Calculated properties

## GeSi₅ [P3̄m1]
SCAN results
V/N: 20.4 Å3/atom